crystal & system & method & remark & mean Bader charge of Eu [e] & mean Bader charge of Hf [e] & mean Bader charge of O [e] \\
\hline
HfO₂ in the tetragonal P42/nmc structure with Eu replacing 12.5% of the cations, charge-balanced by vacancies on 3.12% of the O sites & 0 GPa, Hf₂₈Eu₄O₆₂ quasirandom supercell, single configuration & r²SCAN+rVV10 & the tetragonal cell is distorted, and is tetragonal only on average & 2.23 & 2.73 & -1.38 \\